Simulation summary

When the recoil ejection of Mo from the surface of 1L MoS2 with 0.7 O_S substitutions per nm² (Mo kicked along the outward surface normal, bonded by 5 Mo-S and 1 Mo-O bonds, 1.63 Å beneath the topmost atom, 1.40 nm² supercell, T = 0 K) is calculated with r²SCAN molecular dynamics (remark: not checked against measurements), the outward E_kin of Mo after escape (estimate for 22.43 eV recoil) is 1.40 eV and the outward E_kin of Mo after escape (estimate for 24.47 eV recoil) is 3.87 eV.